We ran HISS on the (10-11) surface of Cr6W7 (space group R-3m) (slab thickness = 12.4 Å) and found that its theoretical bandgap energy is 0.00 eV.
When the (010) surface of AgFeY3 (space group P21/m) (slab thickness = 7.6 Å) is calculated with vdW-DF2, the work function Φ is 2.34 eV.
We ran HISS on a neutral Se vacancy (5-fold site) in MgY3Sc3Se8 (space group R-3m) (30-atom cell) and found that its electronic density of states near the Fermi level (within about 0.4 eV) is 0.254 states/eV per atom.
We ran DFT (r2SCAN) on V2Pt9Ga (space group P4/mmm) (remark: doubtful: it includes the strain energy of another functional's geometry) and found that its formation energy per atom is -0.51 eV per atom.
When ordered Sc0.5Ga0.5N (space group Cm) is calculated with CHGNet 0.3.0 (machine-learned potential), the cell volume per atom is 12.7 Å3/atom.
We ran DFT (r2SCAN) on the point defect O(N) in AlGaNP (space group P-4m2) (substituted fraction x = 1/8) and found that its ΔE_sub is -1.79 eV.
We ran mBEEF on ordered In0.5Ga0.5As (space group Cmmm) (remark: doubtful: it includes the strain energy of another functional's geometry) and found that its InAs–GaAs mixing energy (P42/mnm endmembers as reference) is 14.79 meV/atom.
When the (10-10) surface of Ga3NiRu2Zr3 (space group P-62m) (slab thickness = 18.4 Å) is calculated with hybrid DFT (HSE06) (remark: doubtful: it includes the strain energy of another functional's geometry), the E_surf is 2.17 J/m2.